dissociation of adsorbed OH into adsorbed H and O on the Al-terminated (110) surface of D0₂₃-type ZrAl3 by optB88-vdW//rev-vdW-DF2 (remark: the same calculation in rev-vdW-DF2 missed its lab check) -> energy barrier for the surface reaction from the adsorbed initial state 0.93 eV
In-Ga-Zn oxide (amorphous, 5:1:6 metal atomic ratio), O atom (bonded to 2 In and 2 Zn at 1.98 to 2.52 Å), defect-free, quenched sample 7 by HSE06 on r2SCAN geometries (remark: such values missed their lab check; a learned potential made the glass) -> ¹⁷O QCC (C_Q) 3.41 MHz